When Lu2SnSe (space group R-3m) is calculated with HISS, the bulk modulus is 60 GPa. We ran MACE-MPA-0 (machine-learned potential) on TiIrCoAl (space group F-43m) and found that its formation energy is -0.80 eV/atom.